DFT results

## NbCd₃ (Pm3̄m)
r2SCAN results
stiffness matrix element C44: 67.13 GPa
ν (Hill average): 0.288
longitudinal acoustic velocity (polycrystalline average): 4.402 km/s
polycrystalline transverse sound velocity: 2.402 km/s
θD^el: 295.8 K